Simulation summary

crystal & symmetry & system & theory & S (900 K, doping 1e+18 cm⁻³) [μV K⁻¹] & S (900 K, doping 1e+19 cm⁻³) [μV K⁻¹] & S (900 K, doping 1e+20 cm⁻³) [μV K⁻¹] & S (900 K, doping 1e+21 cm⁻³) [μV K⁻¹] \\
\hline
Sr₄CaO₅ & I4/m, tetragonal & free holes & r2SCAN + spin-orbit coupling & 891 & 693 & 495 & 299 \\
KSbF₆ & P4₂/mcm, tetragonal & electron transport & HSE06 + spin-orbit coupling & -616 & -419 & -227 & -72 \\